Computed values

triclinic Cs2UCl4F2 (P-1, No. 2) by r2SCAN+U → formation energy from the elements -2.75 eV atom⁻¹
tetragonal V2Al5 (P4/mbm, No. 127) by r²SCAN → NN V–Al separation 2.67 Å, nearest-neighbour Al–Al distance 2.73 Å
tetragonal MgTi2Ir2CuAl2 (P-4m2, No. 115) by r²SCAN → unscreened plasma frequency 2.58 eV, root mean square (RMS) electron velocity on the Fermi surface 2.69 ×10⁵ m/s, λ × ρ0 21.2 ×10⁻¹⁶ Ω m², lowest plasma frequency ωp 2.41 eV, ωp,max 2.90 eV, ρλ product along the best axis 16.6 ×10⁻¹⁶ Ω m²
monoclinic MnGa2Se2S2 (C2, No. 5) by r²SCAN → C46 -0.1 GPa
tetragonal Fe2Rh5Zn (I4/mmm, No. 139) by r²SCAN → ρλ product along the least favorable axis 22.8 ×10⁻¹⁶ Ω m²
trigonal YRhPt2Ge2 (P-3m1, No. 164) by r²SCAN → DOS(EF) 0.40 per eV per atom
triclinic C16H22CdN4O8 (P-1, No. 2) by r2SCAN + spin-orbit coupling → valence-band spin-splitting energy 0.00 meV, spin-splitting parameter α of the valence band 0.00 eV Å, spin-splitting energy ΔE (CB) 0.00 meV, k-linear conduction-band spin-splitting coefficient 0.00 eV Å
orthorhombic MnRhO4 (Cmmm, No. 65) by r2SCAN+U → reflectance (λ = 450 nm) 35 %, reflectance (λ = 550 nm) 34 %, reflectance (λ = 633 nm) 36 %, reflectance (λ = 650 nm) 37 %
lanarkite-type dilead molybdate by r²SCAN → density-of-states mass of conduction electrons 1.3 m_e, conduction-band effective DOS at room temperature 3.5e+19 cm⁻³, energy of the next conduction band above the lowest one 0.17 eV, valence-band hole effective mass 2.3 m_e, mh* (DOS) 4.3 m_e, effective density of states at the valence band edge at room temperature 2.2e+20 cm⁻³
rhombohedral CaCd3Br8 (R-3m, No. 166) by r2SCAN+rVV10 shifted to the HSE06 gap → E_onset (direct absorption, α = 1/μm) 4.25 eV, calculated absorption onset energy minus bandgap 0.16 eV, E_onset (direct absorption, α = 10/μm) 5.08 eV, absorption coefficient at 589 nm from direct transitions 0.00 per μm, ideal PCE at 0.5 μm absorber thickness (direct transitions only) 0.0 %
monoclinic AuAsP2O8 (C2/m, No. 12) by r²SCAN → rate of change of the band gap with pressure -82.7 meV/GPa, calculated band gap volume deformation potential 2.27 eV, calculated volume deformation potential of the minimum direct band gap 0.60 eV, incompressibility K 27.4 GPa
Nb6O (C2/m) by r²SCAN (remark: metallic, and in good metals electrons carry most of the heat) → ratio of bulk to shear moduli (K/G) 3.06, longitudinal wave speed cL 5.86 km/s, transverse speed of sound 2.80 km/s, Debye velocity 3.15 km/s, Debye temp. 368 K, theoretical minimum κL 0.99 W/(m K)
tetragonal BaAg2Ta2O7 (I4/mmm, No. 139) by r²SCAN → calculated Eg 1.57 eV
TiNiSi-type MnNiGe by r²SCAN → formation energy from the elements -0.32 eV atom⁻¹
rhombohedral Ca3Mg2Cu7 (R-3m, No. 166) by r²SCAN → atomic volume 17.6 Å³/atom
BaAgAs2 (Cmcm) by r2SCAN+rVV10 → volume-normalised absorption cross-section of a small spherical particle in water over 400–700 nm 22 μm²/μm³, volume-normalised absorption cross-section of a small spherical particle in water over 700–1350 nm 7.5 μm²/μm³